Computed values

IrPt<sub>3</sub>Cu<sub>2</sub>Al<sub>3</sub> [#25] by HSE06 (remark: doubtful: it includes the strain energy of another functional's geometry) → enthalpy of formation -0.29 eV/atom